formula & symmetry & system & method & remark & result \\
\hline
KTlTeSe4 & #8 & - & PET-OMat-S (machine-learned potential) & - & lowest optical phonon frequency at Γ (imaginary shown as negative) 31.77 1/cm \\
WMo5N3 & #156 & - & GGA-PBEsol & - & lowest optical phonon frequency at Γ (imaginary shown as negative) 55.01 1/cm; ρab (phonon-limited, 300 K) 28.65 micro-ohm cm; phonon-limited resistivity along the c axis at 300 K 52.24 micro-ohm cm; λ 0.635; electron mean free path at 300 K 3.415 nm \\
Mg2SnS3O & #8 & +3.6% shear strain between [001] and [010] & PET-OMAD-S (machine-learned potential) & without LO-TO splitting & highest optical phonon frequency at Γ 552 1/cm \\
ordered Ga0.8Al0.2N & #82 & - & GGA-PBEsol & - & bulk modulus K 191 GPa \\
Hf2PdIn & #123 & - & HSE & - & average volume per atom 19.8 Å³/atom \\
ordered Ta0.75Nb0.25Al & #6 & - & HSE & - & lowest optical phonon frequency at Γ (imaginary shown as negative) 81.99 1/cm \\
BaPtSn2Si & #107 & - & GGA-PBEsol & - & C33 124.0 GPa; C44 46.89 GPa; maximum zone-centre vibrational frequency of the computational cell 328.4 1/cm; mixing enthalpy with respect to I4mm BaPtSn3 and I4mm BaPtSi3 22.02 meV/atom; Hill-averaged Poisson ratio 0.274; polycrystalline longitudinal sound velocity 3.982 km/s \\
YCuTe2O8 & #2 & - & GGA-PBEsol & - & average volume per atom 12.3 Å³/atom \\